First-principles data

## interstitial oxygen near the interface between amorphous HfO$_{2}$ and the underlying amorphous InGaZnO$_{4}$, 1.1 Å into amorphous InGaZnO$_{4}$ from interface 1, bonded to 1 Hf + 1 O + 1 Zn at charge +2 and to 2 In + 1 Zn at charge -2
HSE06 hybrid DFT results
remark: one site in one model; the defect moves or rebonds away from this site; this method missed its lab check
isotropic hyperfine coupling constant A$_{iso}$ of the 17O nucleus with the most spin density, charge state -1: -51.8 MHz

## interstitial oxygen near the interface between amorphous Al$_{2}$O$_{3}$ and the underlying amorphous InGa$_{3}$Zn$_{2}$O$_{8}$, 3.6 Å from interface 1 in a-Al$_{2}$O$_{3}$, coordinated by 1 Al and 1 O in the +1 charge state and by 4 Al in the -2 charge state
HSE06 hybrid DFT results
remark: one site in one model; this method missed its lab check
isotropic hyperfine coupling constant A$_{iso}$ of the 17O nucleus with the most spin density, charge state +1: -52.3 MHz

## interstitial O near the orthorhombic Hf$_{0.5}$Zr$_{0.5}$O$_{2}$(100)/amorphous SiO$_{2}$ interface, 0.2 Å into the orthorhombic Hf0.5Zr0.5O2 from interface 1, bonded to 1 Hf + 2 Zr at charge +1, bonded to 1 Hf + 2 Zr at charge -2
HSE06 hybrid DFT results
remark: one site in one model; the defect moves or rebonds away from this site; this method missed its lab check
isotropic hyperfine coupling constant A$_{iso}$ of the 17O nucleus with the most spin density, charge state +1: -49.3 MHz

## Hf on Si's site near the interface of monoclinic HfO2(001) on amorphous SiO2, interface 2, depth 1.6 Å into a-SiO$_{2}$, 4 oxygen neighbors
HSE06 hybrid DFT results
remark: one site in one model; its depth differs with its charge; this method missed its lab check
isotropic hyperfine coupling constant A$_{iso}$ of the 17O nucleus with the most spin density, charge state +1: -42.0 MHz

## a regular O atom (as a self-trapping site) near the interface of amorphous HfO2 on amorphous InGaZn4O7, 3.7 Å into the amorphous HfO2 from interface 1, at a site bonded to 2 Hf
HSE06 hybrid DFT results
remark: one site in one model; this method missed its lab check
isotropic hyperfine coupling constant A$_{iso}$ of the 17O nucleus with the most spin density, charge state +1: -46.8 MHz

## interstitial O near the interface of amorphous Al2O3 on monolayer MoS2, 5.5 Å into the amorphous Al2O3 from interface 1, bonded to 2 Al + 1 O at charge +1, bonded to 3 Al at charge -2
HSE06+D3(BJ) results
remark: one site in one model; its depth differs with its charge; this method missed its lab check
isotropic hyperfine coupling constant A$_{iso}$ of the 17O nucleus with the most spin density, charge state -1: -44.6 MHz

## interstitial O at the interfaces of SiO$_{2}$ on both polar surfaces of GaN, 6.2 Å into the amorphous SiO2 from interface 1, the Ga face, (0001), of GaN against SiO2, bonded to 1 O + 1 Si at charge +1, bonded to 1 Ga + 1 Si at charge -2
HSE06 hybrid DFT results
remark: one site in one model; its depth differs with its charge; this method missed its lab check
isotropic hyperfine coupling constant A$_{iso}$ of the 17O nucleus with the most spin density, charge state -1: -46.3 MHz

## Zn substituting for Hf near the a-HfO$_{2}$/a-InGa$_{3}$Zn$_{2}$O$_{8}$ interface, interface 2, depth 2.5 Å into a-HfO$_{2}$, 6 oxygen neighbors
HSE06 hybrid DFT results
remark: one site in one model; this method missed its lab check
isotropic hyperfine coupling constant A$_{iso}$ of the 17O nucleus with the most spin density, charge state +3: -56.3 MHz